DFT results

r2SCAN gives an O atom (bonded to 1 In and 3 Zn; 3.73 Å from the defect) at interstitial H (charge -1; as a hydroxyl; nearest metals Zn at 2.4 Å, Ga at 2.5 Å, Zn at 2.6 Å, In at 2.8 Å and In at 3.0 Å) in non-crystalline In–Ga–Zn oxide with [In]:[Ga]:[Zn] = 5:1:6 (remark: such values missed their lab check; a learned potential made the glass; it may ionize in a larger cell; metals trap two of the electrons, and in HSE06 such forms are almost never as stable as charge +1; the sign means little, as η is near 1) a quadrupole coupling C_Q of ¹⁷O of -2.60 MHz and a field-gradient asymmetry η of 0.90.
rev-vdW-DF2 gives (CH3)3CNH2 on N-terminated ε-TaN(10-11) a zero-point energy change on adsorption of 0.07 eV, a net Bader charge on the adsorbate of 0.03 e, a work function change on adsorption (one adsorbate per 1.12 nm²) of -0.94 eV and a highest harmonic wavenumber of the adsorbate of 3317 cm-1.
HISS predicts that an As_2O≡Ga• centre near the interface of Al2O3 on Ga-terminated GaAs(001) (0.8 Å into the GaAs from interface 1, the upper cation-terminated (001) face of GaAs against Al2O3, total charge 0, reaction: Ga-H + HF → Ga-F + H2) (remark: one path at one site in one model; a doubtful saddle; no saddle lies above both ends; the products have a lower arrangement; not checked against measurements) has a reverse barrier of 1.19 eV.
HSE06 on r²SCAN+rVV10 geometries predicts that Pca2₁ Hf0.5Zr0.5O2 with 6.25% Sc on cation sites, compensated by vacancies on 1.56% of O sites ((001) layer under equibiaxial strain of -1%, one Hf15Zr15Sc2O63 special quasi-random cell, domain-wall-free polarization reversal through the tetragonal phase) (remark: not checked against measurements) has a switching barrier of 45.6 meV per formula unit.